Calculated properties

Compound & Space group & Case & Theory & Remark & Result \\
\hline
oP10-FeB$_{4}$ & - & Al$_{\mathrm{B}}$ (6-fold site), substituted fraction x = 1/32 & LDA & doubtful: it includes the strain energy of another functional's geometry & energy of substitution 2.57 eV \\
triclinic Pt$_{4}$Cu$_{2}$Al$_{9}$ & P$\bar{1}$, triclinic & Ag$_{\mathrm{Cu}}$, substituted fraction x = 1/4 & HSE06 & - & energy of substitution 0.60 eV \\
rhombohedral SnGe$_{3}$Se$_{3}$Te & R3m, rhombohedral & - & r²SCAN & - & formation energy -0.18 eV/atom \\
monoclinic SnGeBi$_{2}$Se$_{5}$ & Cm, monoclinic & - & PBEsol & - & formation energy -0.32 eV/atom \\
tetragonal CaMnRhP$_{2}$ & I$\bar{4}$m2, tetragonal & (100) facet, film thickness 5.9 Å & r²SCAN & doubtful: it includes the strain energy of another functional's geometry & specific surface energy 1.26 J m-2 \\
tetragonal Sc$_{3}$Pd$_{2}$Ni & P4/mmm, tetragonal & Co$_{\mathrm{Pd}}$, substituted fraction x = 1/8 & r²SCAN & - & electronic DOS in a window of about ±0.4 eV centered on the Fermi energy 0.642 states/eV per atom \\
Zr4InTe8 & R-3m & neutral Te vacancy (3-fold site), 26-atom cell & r²SCAN & - & average displacement of first-nearest-neighbor atoms away from the defect site 0.503 Å; maximum host-atom displacement 0.621 Å \\
orthorhombic BeHgZnTe$_{3}$ & Imm2, orthorhombic & - & LDA & - & electron band mass 0.07 m₀ \\
trigonal Pb$_{2}$SnS$_{2}$Te & P$\bar{3}$m1, trigonal & neutral Sn$_{\mathrm{Pb}}$, relative to the pure elements, supercell of 24 atoms & r²SCAN & - & formation enthalpy 0.34 eV \\
monoclinic MgLi$_{2}$SiSe$_{2}$S$_{2}$ & C2, monoclinic & - & PET-OMat-S (machine-learned potential) & - & formation energy -1.07 eV/atom \\
tetragonal Ca$_{2}$BiAs & P4/mmm, tetragonal & (110) facet, film thickness 7.5 Å & HLE17 & - & theoretical band gap 0.00 eV \\
hexagonal Sc$_{2}$ZrAl$_{6}$ & P6/mmm, hexagonal & neutral Al$_{\mathrm{Zr}}$, 54-atom supercell & HISS & - & electronic DOS in a window of about ±0.4 eV centered on the Fermi energy 0.270 states/eV per atom \\
FePt8 & - & (100) film, about 8 Å thick ({110} on the underlying cubic axes), with Ag for the outermost Pt & HSE06 & - & theoretical band gap 0.00 eV \\
monoclinic Sc$_{2}$Ge$_{2}$Te$_{5}$ & Cm, monoclinic & - & PBEsol & - & v$_{t}$ (polycrystal) 2.220 km s⁻¹; Θ$_{D}$ (elastic) 241.6 K \\
tetragonal MgIn$_{2}$Se$_{4}$ & I$\bar{4}$, tetragonal & Ge$_{\mathrm{In}}$ (site 1 of 2), substituted fraction x = 1/10 & DD-RSH-CAM & - & theoretical width of the largest electronic gap close to E$_{F}$ 1.479 eV; theoretical E$_{gap}$ (HOMO-LUMO) 0.881 eV; total spin magnetic moment of the cell 1 μ_B; maximum site-projected spin moment 0.131 μ_B \\
monoclinic SnPt$_{7}$Al$_{4}$ & Cm, monoclinic & dopants close together & CHGNet 0.3.0 (machine-learned potential) & - & defect pairing energy (negative when pairing is favourable) 0.146 eV \\
trigonal V$_{3}$WAl$_{2}$C$_{2}$ & P3m1, trigonal & - & PET-OMAD-S (machine-learned potential) & - & formation energy -0.46 eV/atom \\
hexagonal TaNb$_{3}$Zn$_{12}$ & P$\bar{6}$m2, hexagonal & - & HSE06 & - & volume per atom 15.9 Å^3/atom \\
orthorhombic ZnV$_{2}$O$_{6}$ & Amm2, orthorhombic & (110) facet, film thickness 7.4 Å & HSE06 & - & valence band maximum below the vacuum level 8.81 eV \\
monoclinic MnTiVS$_{4}$ & Cm, monoclinic & (010) facet, film thickness 8.1 Å & PBEsol & doubtful & specific surface energy 0.96 J m-2 \\
monoclinic MgGeN$_{2}$ & P2$_{1}$/c, monoclinic & (001) facet, film thickness 8.3 Å & HSE12 & - & valence band maximum below the vacuum level 5.82 eV \\
TlCdCrCl6 & P312 & - & r²SCAN & - & maximum site-projected spin moment 2.828 μ_B \\
cubic Ti$_{6}$In$_{2}$N & Fm$\bar{3}$m, cubic & (111) facet, film thickness 9.5 Å & PBEsol & - & electronic DOS in a window of about ±0.2 eV centered on the Fermi energy 1.441 states/eV per atom \\
Pb2Cd2SnSe5 & R-3m & (11-20) surface, 8.4 Å film & HSE06 & doubtful: it includes the strain energy of another functional's geometry & specific surface energy 0.18 J m-2 \\